amorphous In-Ga-Zn oxide (In:Ga:Zn = 3:1:2), O atom (bonded to 1 In, 1 Ga and 1 Zn at 1.82 to 2.08 Å), defect-free, quenched sample 5 by r2SCAN with semicore states (remark: such values missed their lab check; a learned potential made the glass) -> quadrupole coupling C_Q of ¹⁷O 5.61 MHz
wurtzite AlN containing 16.7 at.% lanthanum relative to total cations, film orientation (0001), biaxial strain 0%, one Al40La8N48 SQS, switching path: uniform, via layered hexagonal by LDA (remark: the same calculation in r2SCAN+rVV10 missed its lab check; real films switch at far lower fields) -> intrinsic coercive field from the path's steepest slope (forward) 40.8 MV/cm, intrinsic coercive field from the path's steepest slope (backward) 39.2 MV/cm
surface reaction IrO(hfac)(ads) → IrO(ads) + hfac(ads) on Ir(211), hfac: hexafluoroacetylacetonate by rev-vdW-DF2 (remark: this method puts whole depositions too far uphill) -> reaction energy (each species adsorbed separately) -0.76 eV
pristine (111) facet of Cu, ordered monolayer of the amine C8H19N (R-NH2 → RNH2*, R = octyl), grafting density 5.21 molecules/nm², 2 per simulation cell by BEEF-vdW on rev-vdW-DF2 geometries (remark: not checked against measurements) -> work function of the uncoated surface 4.99 eV
cubic aluminium arsenide (F-43m, No. 216), substitutional Ca on the Al sublattice at an anti-phase boundary on (110), after a lateral shift from the ideal structure, charge state -1 by r²SCAN -> distance from Ca to its nearest atom (on the site nearest the fault plane) 2.897 Å, distance from Ca to its nearest atom (far from the fault) 2.74 Å
tungsten replacing one aluminum atom in the outermost layer of the (110) surface of IrAl terminated by aluminum and iridium by r2SCAN+rVV10 on rescaled rev-vdW-DF2 geometries (remark: the same calculation in rev-vdW-DF2 missed its lab check on pure metals) -> substitution energy (W taken from solid W, Al returned to solid Al) 2.53 eV, segregation energy (from the like site 4.4 Å deep, negative if this site is favored) -1.08 eV
gaseous NCO, name: the neutral radical of the isocyanato ligand by ωB97M-V//ωB97X-D3(BJ) -> adiabatic ionization energy 11.67 eV, adiabatic electron affinity 3.48 eV
free-standing brookite TiO2 nanosheet with (111) faces and 3 cation layers, bare slab, Miller indices for a 9.2 × 5.4 × 5.1 Å cell by r2SCAN+rVV10 (remark: not checked against measurements) -> spacing between cation layers 1 and 2 (counted from the surface, mean of both faces) 3.449 Å
the gas-phase dissociation SiF3(OMe) → SiF2(OMe) + F by r2SCAN-D4//ωB97X-D3(BJ) (remark: not checked against measurements) -> bond dissociation energy at 0 K 6.86 eV
gas-phase reaction SiCl3(CH2CH2CH3) + Si(OCH3)(OSiH3)3 → SiCl2(OCH3)(CH2CH2CH3) + SiCl(OSiH3)3, second reactant: a molecular model of a methoxy group; surface modeled: silica by transition-state theory with Eckart tunneling on ωB97M-V//ωB97X-D3(BJ) (remark: not checked against measurements; part of the path wasn't followed, so the barrier may be higher) -> log10 of the reaction probability per collision (100 °C, high-pressure limit) -22.1, log10 of the reaction probability per collision (200 °C, high-pressure limit) -19.3, log10 of the reaction probability per collision (300 °C, high-pressure limit) -17.4, log10 of the reaction probability per collision (400 °C, high-pressure limit) -16.1
cleavage of NH* to H* + N* on Mo(110) predosed to a coverage of 7.1 NH/nm², in-plane cell area 1.12 nm² by harmonic transition-state theory on rev-vdW-DF2 (remark: this method missed its lab check on clean surfaces' barriers; the layer has a lower arrangement that the search missed; the layer rearranges into a higher form than its reference, and a lower one may exist; the search may have missed a lower arrangement of the layer) -> log10 of the backward rate constant in s⁻¹ (300 °C, per site at unit coverages) 0.0
an isolated pair of neutral B and Ba atoms, lowest electronic state found, spin-unrestricted by scalar-relativistic r2SCAN -> expectation value of S² (1 Å apart) 0.76, expectation value of S² (1.1 Å apart) 0.76, expectation value of S² (1.2 Å apart) 0.76, expectation value of S² (1.3 Å apart) 0.77, expectation value of S² (1.4 Å apart) 0.77, expectation value of S² (1.5 Å apart) 0.77
N on O's site in amorphous In-Ga-Zn oxide (In:Ga:Zn = 2:1:1), at an O site originally bonded to Ga at 1.84 Å, Zn at 1.86 Å, In at 2.14 Å, Fermi level at the conduction band minimum, against ½N2 and ½O2 by r²SCAN (remark: a learned potential made the glass; not checked against measurements, and a related check on crystals missed; one site in one model) -> formation energy (charge -1) 3.81 eV
aqueous [Ni(CH3O3S)(H2O)5]⁺, octahedral, triplet, ligand bound by 1 sulfuryl O; ligand, in any protonation state: methanesulfonate by B3LYP-D4/C-PCM with no outer waters -> highest harmonic wavenumber 3822 cm-1
the gas-phase reaction ZnCl(OtBu) → Zn(OtBu) + Cl by ωB97M(2)//PBE0-D3(BJ) -> bond dissociation enthalpy at 298 K 437.6 kJ/mol
wurtzite gallium mononitride (P63mc, No. 186), interstitial Ru, net spin moment: 1 μB for charge +1, 0 μB for charge 0, metastable defect configuration for charge 0 by DD-r2SCAN (remark: one charge is never the lowest (negative U); such values missed their lab check) -> relaxation energy (charge +1, from the geometry of charge 0) 1.29 eV, Huang Rhys factor (charge +1, from the geometry of charge 0) 60, effective phonon energy (charge +1, along the +1/0 configuration coordinate) 20 meV, effective phonon energy (charge 0, along the +1/0 configuration coordinate) 18 meV, emission width at 0 K (hole capture at charge 0) 0.37 eV
dissociation of adsorbed Co(CH3C(O)CHC(CH2)O)(acac) into Co(acac)* and CH3C(O)CHC(CH2)O* on Co(0001), acac: acetylacetonate by harmonic transition-state theory on r2SCAN+rVV10//rev-vdW-DF2 (remark: the same calculation in rev-vdW-DF2 missed its lab check on barriers; its magnetic state may differ from rev-vdW-DF2's; no saddle, and the path may rise further) -> log10 of the forward rate constant in s⁻¹ (200 °C) 10.9, log10 of the forward rate constant in s⁻¹ (300 °C) 11.3, log10 of the forward rate constant in s⁻¹ (400 °C) 11.6, log10 of the backward rate constant in s⁻¹ (300 °C, per site at unit coverages) 12.2
CH3C(C)CHC on Ru(0001) with 11.8 preadsorbed O atoms per nm², in-plane cell area 1.02 nm² by optB88-vdW//rev-vdW-DF2 (remark: the same calculation in rev-vdW-DF2 missed its lab check on clean surfaces) -> formation energy (against CH4(g) and H2(g)) 5.78 eV, change in adsorption energy from the clean surface (positive if weaker) 1.86 eV
orthorhombic La2Ir3Ge5 (Ibam, No. 72), r2SCAN-relaxed structure, c < a < b by HSE06 -> mean Fermi velocity 4.77 ×10⁵ m/s
pristine tungsten (110) surface, one impact of a neutral 25 eV Ar atom, normal incidence, impact parameters 1.57 and 1.69 Å to two top-layer W atoms, slab at 0 K, depth measured from the topmost host atom, positive inward by r2SCAN molecular dynamics (remark: one trajectory, not a mean) -> kinetic energy of the slab (at 170.5 fs) 4.84 eV, kinetic energy of the slab (at 380.5 fs) 7.00 eV
(NH2 + H)/AlN(10-10) (one Al-NH2 bond per top Al, one N-H bond per top N), C atom (in C6H18HfN3; bonded to 3 H and N; one of 6 alike) of the adsorbed product of the step N-H* + Hf(NMe2)4 → N-Hf(NMe2)3* + HNMe2, surface coverage 1.08 nm⁻² by r2SCAN ΔSCF on r2SCAN+rVV10 geometries (remark: not checked against measurements; the product may have lower forms) -> core-level C 1s binding-energy shift (relative to C bonded to 3 H and N in gaseous Hf(NMe2)4) -1.54 eV, initial-state part of the C 1s shift (relative to C bonded to 3 H and N in gaseous Hf(NMe2)4) -0.63 eV, final-state (screening) part of the C 1s shift (relative to C bonded to 3 H and N in gaseous Hf(NMe2)4) -0.91 eV
gas-phase DI channel e⁻ + RuF(NH2) → 2e⁻ + Ru(NH2)⁺ + F by r2SCAN-D4//ωB97X-D3(BJ) (remark: not checked against measurements) -> thermochemical threshold energy at 0 K 12.42 eV
β-ZrF4(100) decorated with a single ZrF4 unit, reaction Zr* + 4 F* + 2 pyridine(g) → ZrF4(py)2(g) (py = pyridine) at the added Zr atom (originally bonded to 6 F), surface area of 1.54 nm² per cell by HSE06-D3(BJ)//r2SCAN+rVV10 (remark: not checked against measurements) -> overall reaction energy per atom removed -0.38 eV
gas-phase dissociative ionization e⁻ + 4-CF3C6H4NH2 → C7H4F3 (SMILES FC(F)(F)c1cc[c]cc1) + NH2⁺ + 2 e⁻, parent molecule: 4-(trifluoromethyl)aniline by PBE0-D3(BJ)//ωB97X-D3(BJ) -> thermochemical threshold energy at 0 K 15.61 eV
tetragonal niobium monoarsenide (I41md, No. 109), freestanding 1.77-nm-thick (001)-oriented thin film, 12-atomic-layer slab, asymmetrically terminated, topmost layer Nb, 300 K, J ∥ lower-σ in-plane <100> axis by PBEsol on rescaled r2SCAN geometries (remark: not checked against measurements) -> ballistic conductance per width 7.44 G₀/nm, ballistic conductance per cross-sectional area 0.329 ×10¹⁵ S/m², ratio to the bulk's ballistic conductance per area 6.05, ratio to the bulk's conductivity (at the same constant relaxation time) 4.19, share of the ballistic conductance in the majority spin channel 50 %
dissociative electron attachment to gas-phase HfF4(NH3) producing HfF4⁻ and NH3 by ωB97M-V//ωB97X-D3(BJ) (remark: not checked against measurements) -> thermochemical threshold energy at 0 K 0.65 eV
monoclinic indium gallium zinc oxide (P2/m, No. 10), substitutional S impurity at the O site, cation-ordered model, O sublattice site surrounded by 2 Ga + 2 Zn at 2.03 Å on average, spin moment 1 μB at charge +1 and 0 μB at charge 0, higher-energy local minimum at charge 0 by HSE06 (remark: one charge is never the lowest (negative U); such values missed their lab check) -> emission width at 0 K (electron capture at charge +1) 0.44 eV
α-aluminum(III) oxide, substitutional As impurity at the Al site, charge +1, spin 1/2, about C3 symmetry, nucleus: O with 3 Al at 1.87 to 1.99 Å and 1 As at 1.93 Å, 1.93 Å from the atom with the most spin, mean of 3 alike by r2SCAN on HSE06 geometries (remark: this charge is never the stable one; in a test radical the isotropic part was over 25% off the all-electron value) -> isotropic ¹⁷O hyperfine coupling a -110 MHz, axial ¹⁷O hyperfine coupling b (A∥ = a + 2b) -24.2 MHz
NiSi (Pnma), MnP-type structure, axes b < a < c, in shear on (010) along [001], other stresses relaxed by r²SCAN -> strain normal to the plane (at 12.2% shear strain) 1.5 %, strain normal to the plane (at 14% shear strain) 1.5 %
diamond cubic elemental silicon (Fd-3m, No. 227), substitutional Al atom adjacent to a substitutional Al atom, charge -1, spin 1/2, about D3d symmetry, nucleus: Si with 4 Si at 2.34 to 2.36 Å, 3.89 Å from the atom with the most spin, mean of 12 alike by PBEsol on HSE06 geometries -> net spin on the atom (in its Voronoi cell) 0.001 electrons
cubic aluminium (Fm-3m, No. 225), freestanding 0.23-nm-thick (111)-oriented thin film, 1 monolayer by r²SCAN -> density of states at the Fermi level 0.582 states/(eV atom)
orthorhombic scandium monosilicide (Cmcm, No. 63), native Sc interstitial by r2SCAN + dilute-defect thermodynamics (remark: not checked against measurements) -> effective formation energy at low temperature (stoichiometric crystal) 5.80 eV